Calculated properties

According to the study of a defect in HSE06 (with r2SCAN's lattice and size correction), a ruthenium atom occupying a gallium lattice site in As7BiGa8 (F-43m) has a depth of the defect donor level from the conduction band edge (HSE06 hybrid functional) of 0.19 eV and a depth of the deepest CTL from the closest band edge (HSE06 hybrid functional) of 0.19 eV.
According to DFT (r2SCAN), Pd8B (Fm-3m) has a theoretical density of 11.15 g cm⁻³, a cohesive energy of 4.46 eV/atom and a N(EF) of 0.846 per eV per atom.